DFT results

Within HSE06 ΔSCF on r2SCAN+rVV10 geometries, a surface Al atom (bonded to 5 O; 1.4 Å below the surface's top heavy atom) of a-Al₂O₃ (7.2 OH/nm²) (remark: one small patch, and a learned potential made the glass; the surface is metastable, as it has a lower form; its calibration, in a metal, may not carry over) is found to have an Al 2p3/2 CEBE (vs. vacuum, calibrated to one measured line) of 79.37 eV.